{"formula": "gaseous 1-dimethylamino-2-methyl-2-propanol (Hdmamp)", "case": "C atom (bonded to 3 H and C; one of 2 alike), isolated molecule", "xc": "RPBE ΔSCF on r2SCAN+rVV10 geometries", "C 1s photoelectron peak position on a vacuum-referenced binding-energy scale calibrated with one experimental line [eV]": 290.27, "C 1s BE shift from C with 4 bonded H neighbors in CH4 vapor [eV]": -0.57}